First-principles data

transition-state theory on optB88-vdW//r2SCAN+rVV10 gives the reaction [CH3O3S]* + Ru(tmm)(CO)3 → [CH3O3S]Ru(tmm)(CO)2* + CO (Ru(tmm)(CO)3 = tricarbonyl(trimethylenemethane)ruthenium) at a full inhibitor layer of methanesulfonic acid (bound by MeSO3H + OH* → CH3SO3* + H2O; 0.7 per nm²) on methylated amorphous SiO₂ as a model for SiOCH, with 2.8 Si–CH₃ nm⁻² and 1.4 OH nm⁻² (1.45 nm² cell, gas at 10 Pa) (remark: not checked against measurements; an unconfirmed saddle; one patch of a glass that a learned potential made; the slab may have a lower form; with estimated vibrations) a log k (base 10, k in s⁻¹) for the surface reaction from the adsorbed state at 250 °C of -4.7.
transition-state theory on HSE06-D3(BJ)//r2SCAN+rVV10 predicts that the reaction HfCl4 → HfCl3* + Cl* on amorphous TiO₂ with 4.1×10¹⁴ OH/cm² (1.46 nm² cell, gas at 10 Pa) (remark: r2SCAN+rVV10 missed its lab check on sticking probabilities; one patch of a glass that a learned potential made) has a log k (base 10, k in s⁻¹) for the surface reaction from the adsorbed state at 250 °C of 4.7.